Simulation summary

H-covered cubic TaN(100) at a coverage of 2.6 H atoms/nm², starting from the clean surface, 0.77 nm² cell by r²SCAN+rVV10 (remark: from a provisional projection; r2SCAN+rVV10's magnetism here may be an artefact; the starting surface has a lower form) => bond-averaged H-Ta ICOHP for added H atoms with Ta coordination number 1 -4.03 eV, ⟨ICOBI⟩(H–Ta), added H, CN_Ta = 1 0.74
baddeleyite (zirconium(IV) oxide), nickel interstitial, charge +2, no free-carrier scattering, 1e20 defects/cm³, axes a < b < c by HSE06 (partly with r²SCAN force constants) + T-matrix and Boltzmann transport (remark: the same calculation in r2SCAN missed its lab check on dopants that give free carriers; the defect's scattering is probably a little low; the host's anharmonic force constants fit less well than usual) => lattice thermal conductivity along the a axis at room temperature 9.52 W/(m K), lattice contribution to the thermal conductivity along [010] at room temperature 10.3 W/(m K), lattice contribution to the thermal conductivity normal to both the a and b axes at room temperature 8.30 W/(m K)